Calculated properties

Within r2SCAN meta-GGA, a sheet of Sc2BiSbSe4Te2 (-2% biaxial strain in its plane) (remark: doubtful) is found to have an ionisation energy of 4.50 eV.

Within rev-vdW-DF2, a two-dimensional crystal of WMoS3Se (remark: doubtful) is found to have an ionisation energy of 6.03 eV.

Within DFT-LDA, a two-dimensional crystal of CdSnO2 (fixed PbSnO2 cell) is found to have an ionisation energy of 4.69 eV.

Within HSE06 hybrid DFT, a two-dimensional crystal of Bi3SbSe6 (remark: doubtful) is found to have an ionisation energy of 6.06 eV.

Within RPBE, a two-dimensional crystal of Cd2In2O5 is found to have an ionisation energy of 7.59 eV.

Within DFT (PBEsol), a two-dimensional crystal of HfSSe (+2.4% in-plane biaxial strain) (remark: doubtful) is found to have an ionisation energy of 6.01 eV.

A two-dimensional crystal of AlNbAs2I2 was studied in DFT (PBE) (remark: doubtful), where its ionisation energy equals 5.64 eV.

Within DFT (PBEsol), a two-dimensional crystal of In3GaS4 (remark: doubtful) is found to have an ionisation energy of 6.43 eV.

A two-dimensional crystal of GeBi2Te4 was studied in DFT (PBE) (remark: doubtful), where its ionisation energy equals 4.62 eV.

A two-dimensional crystal of InSbTe3 was studied in AM05 (remark: doubtful), where its ionisation energy equals 4.74 eV.

A sheet of CrPCl (+3% uniaxial strain in its plane, at right angles to a shortest lattice vector) was studied in DFT (PBE) (remark: doubtful), where its ionisation energy equals 6.32 eV.

Within PBE+D3, a two-dimensional crystal of MgPbO2 (remark: doubtful) is found to have an ionisation energy of 4.04 eV.

Within WC, a two-dimensional crystal of WTe2 (+1% in-plane biaxial strain) is found to have an ionisation energy of 4.74 eV.

A two-dimensional crystal of Sc2Se2Te (+1.2% in-plane biaxial strain) was studied in PBE+SOC, where its ionisation energy equals 5.48 eV.

Within HSE06 hybrid DFT, a two-dimensional crystal of Sb2Te3 is found to have an ionisation energy of 5.29 eV.

Within DFT (PBE), a two-dimensional crystal of Bi5SbS9 is found to have an ionisation energy of 6.19 eV.